Formula	Symmetry	System	Theory	Remark	Result	experimental value
Ni2TaPO7	Cm	-	OFR2	not the ground state	net magnetic moment 0.4 μB/atom	-
ZnTe	R-3m	-	rev-vdW-DF2	doubtful: two programs disagree under rev-vdW-DF2	lattice thermal conductivity along the c axis at 300 K 0.907 W/(m K)	ZnTe (cubic, F-43m): thermal conductivity 0.18 W/(cm K), or 18 W/(m K) (300 K)
TiNb₂Al	P4₂/mmc	-	HSEsol	-	density of states within about 0.2 eV of the Fermi level 0.869 states/eV per atom	-
AlSiCN	P3m1	at 2 GPa	evGW0@r2SCAN	-	calculated band gap 4.9 eV	-